DFT results

Within r2SCAN meta-GGA, Th2Pd2In [P4/mbm] is found to have a D_calc of 10.94 g/cm3, an E_compound − E_competing phases of -52 meV per atom, a cohesive energy E_c of 5.34 eV atom⁻¹ and a density of states at the Fermi level of 0.70 per eV per atom.
Within r2SCAN meta-GGA, NdZnGa3 [I-4m2] is found to have a D_calc of 7.27 g/cm3, an E_compound − E_competing phases of 9 meV per atom and a density of states at the Fermi level of 0.25 per eV per atom.
HgSbAs [P3m1] was studied in r²SCAN+rVV10, where its D_calc equals 8.56 g/cm3, its E_compound − E_competing phases equals 59 meV per atom, its cohesive energy E_c equals 2.15 eV atom⁻¹ and its density of states at the Fermi level equals 0.27 per eV per atom.
Within rev-vdW-DF2, TlSb [C2/m] is found to have a D_calc of 8.48 g/cm3, an E_compound − E_competing phases of 31 meV per atom and a density of states at the Fermi level of 0.37 per eV per atom.
Rh2Al9 [P2_1/c] was studied in r2SCAN meta-GGA, where its D_calc equals 4.25 g/cm3, its E_compound − E_competing phases equals -5 meV per atom, its cohesive energy E_c equals 4.45 eV atom⁻¹ and its density of states at the Fermi level equals 0.20 per eV per atom.
Within r2SCAN meta-GGA, K2TlGdI6 [P21/c] is found to have a D_calc of 4.46 g/cm3, an E_compound − E_competing phases of -2 meV per atom and a cohesive energy E_c of 3.02 eV atom⁻¹.
Within r²SCAN+rVV10, AgIn5Se4S4 [P-42m] is found to have a D_calc of 4.98 g/cm3, an E_compound − E_competing phases of 36 meV per atom and a cohesive energy E_c of 3.45 eV atom⁻¹.
HfNbB4 [Immm] was studied in r2SCAN meta-GGA, where its D_calc equals 9.13 g/cm3, its E_compound − E_competing phases equals -3 meV per atom, its cohesive energy E_c equals 7.18 eV atom⁻¹ and its density of states at the Fermi level equals 0.23 per eV per atom.
Within DFT (PBEsol), Rb16K7CuRh8Cl48 [Cm] is found to have a D_calc of 2.80 g/cm3 and an E_compound − E_competing phases of 11 meV per atom.
As measured, Ba2SiSe4 (P21/m) has a density of 4.9 g/cm³ (monoclinic, calculated from X-ray cell). Within r2SCAN meta-GGA, Ba2SiSe4 [P2_1/m] is found to have a D_calc of 4.76 g/cm3, an E_compound − E_competing phases of -81 meV per atom and a cohesive energy E_c of 4.40 eV atom⁻¹.
Measurements on Ag2GeS3 (orthorhombic, Cmc21) find a density of 4.82 g/cm³ (experimental). Ag2GeS3 [Cc] was studied in r²SCAN+rVV10, where its D_calc equals 5.07 g/cm3, its E_compound − E_competing phases equals -6 meV per atom and its cohesive energy E_c equals 3.56 eV atom⁻¹.
Within r2SCAN meta-GGA, La3Co2Ga3 [C2/m] is found to have a D_calc of 7.06 g/cm3, an E_compound − E_competing phases of 60 meV per atom, a cohesive energy E_c of 4.18 eV atom⁻¹ and a density of states at the Fermi level of 0.50 per eV per atom.
Within r²SCAN+rVV10, In3Te2Se2 [P-3m1] is found to have a D_calc of 5.69 g/cm3, an E_compound − E_competing phases of 32 meV per atom and a cohesive energy E_c of 3.14 eV atom⁻¹.
Experiment gives ZnWO4 (P2/c) a density of 7.8 g/cm³ (experimental density). Within DFT (PBEsol), wolframite-type zinc tungstate is found to have a D_calc of 7.95 g/cm3 and an E_compound − E_competing phases of -30 meV per atom.
Cd31Be8NbTe40 [P1] was studied in r²SCAN+rVV10, where its D_calc equals 5.74 g/cm3, its E_compound − E_competing phases equals 41 meV per atom and its cohesive energy E_c equals 2.71 eV atom⁻¹.
Pd8Ge2Sb [C2/m] was studied in r2SCAN meta-GGA, where its D_calc equals 10.73 g/cm3, its E_compound − E_competing phases equals 13 meV per atom, its cohesive energy E_c equals 4.37 eV atom⁻¹ and its density of states at the Fermi level equals 0.40 per eV per atom.
PtGaGe [F-43m] was studied in r2SCAN meta-GGA, where its D_calc equals 10.55 g/cm3, its E_compound − E_competing phases equals -1 meV per atom, its cohesive energy E_c equals 4.62 eV atom⁻¹ and its density of states at the Fermi level equals 0.31 per eV per atom.
Y4N2Te2S [C2/m] was studied in r2SCAN meta-GGA, where its D_calc equals 5.10 g/cm3, its E_compound − E_competing phases equals 2 meV per atom and its cohesive energy E_c equals 5.69 eV atom⁻¹.
Experiment gives Mg2GeO4 (olivine, Pnma) a density of 4.04 g/cm³. Mg2GeO4 (magnesium orthogermanate) [Imma] was studied in r2SCAN meta-GGA, where its D_calc equals 4.26 g/cm3, its E_compound − E_competing phases equals 52 meV per atom and its cohesive energy E_c equals 5.18 eV atom⁻¹.
SrY4O6 [Cmcm] was studied in r2SCAN meta-GGA, where its D_calc equals 5.62 g/cm3, its E_compound − E_competing phases equals 164 meV per atom, its cohesive energy E_c equals 6.57 eV atom⁻¹ and its density of states at the Fermi level equals 0.19 per eV per atom.
Within r2SCAN meta-GGA, MgInGaS4 [P4_122] is found to have a D_calc of 3.89 g/cm3, an E_compound − E_competing phases of 36 meV per atom and a cohesive energy E_c of 3.71 eV atom⁻¹.
Within r²SCAN+rVV10, BaNd2Sc2O7 [P4_2/mnm] is found to have a D_calc of 6.14 g/cm3 and an E_compound − E_competing phases of -33 meV per atom.
scheelite-type praseodymium arsenate was studied in HSE06 hybrid DFT, where its D_calc equals 5.98 g/cm3 and its E_compound − E_competing phases equals 11 meV per atom.
NbWS4 [Pm] was studied in r²SCAN+rVV10, where its D_calc equals 6.00 g/cm3, its E_compound − E_competing phases equals 14 meV per atom, its cohesive energy E_c equals 5.64 eV atom⁻¹ and its density of states at the Fermi level equals 0.36 per eV per atom.